Task: estimate the DFT-r2SCAN result for the (010) surface of monoclinic cesium yttrium pyrophosphate (CsYP2O7) (P21/c) (terminated by O over O).
Answer: E_surf 0.8 J/m2

Task: estimate the DFT-r2SCAN result for the (10-11) surface of hexagonal magnesium cyanamide (MgCN2) (P63/mmc) (terminated by a half layer of Mg over N).
Answer: E_surf 0.9 J/m2

Q: What does r²SCAN+U give for the (111) spinel nickel germanate surface (terminated by a half layer of Ni over 4 O)?
A: The E_surf is 2.1 J/m2.

Task: estimate the DFT-r2SCAN result for the (111) surface of BaHg (Pm-3m) (ending in half a plane of Hg over Ba).
Answer: E_surf 0.5 J/m2